DFT results

Crystal & Space group & Functional & Formation energy [eV per atom] \\
\hline
BaAc$_2$MnS$_5$ & I4/mcm & r²SCAN+rVV10 & -2.25 \\
Y$_2$Rh$_5$Ga$_2$Bi & P4/mbm & r2SCAN & -0.79 \\